DFT results

* atomic F adsorbed on Ru(0001), with a quarter layer of O in hcp hollows (2×2), 0.99/nm² coverage: RPBE d<sub>min</sub>(F_ads-Ru_surf) 1.95 angstrom